DFT results

Formula  Space group  Case  Theory  Result
Fe5Pt2Ni3  P2/m  at 8 GPa  PBEsol  cell volume per atom 11.5 Å³/atom
β-Ge3N4  -  (0001) in-plane biaxial strain of +0.5%  PBEsol  average electron effective mass 0.24 m_e